According to DFT-r2SCAN, BaLaMg2 (space group Pmm2) has an average Ba Bader charge of 0.77 e, an average La Bader charge of 0.67 e and an average Mg Bader charge of -0.72 e.
At the r²SCAN+rVV10 level, Tl3La2CeTe6 (space group C2/m) shows an electron occupation of the 6s subshell per thallium atom of 1.9, a barycentre of the filled part of the Tl 6s band referenced to the valence band edge Ev of -4.93 eV, an electron occupation of the 6p subshell per thallium atom of 1.0, an electron occupation of the 5d subshell per lanthanum atom of 1.8, an electron occupation of the 4f subshell per lanthanum atom of 0.2 and a barycentre of the filled part of the La 4f band referenced to the valence band edge Ev of -1.53 eV.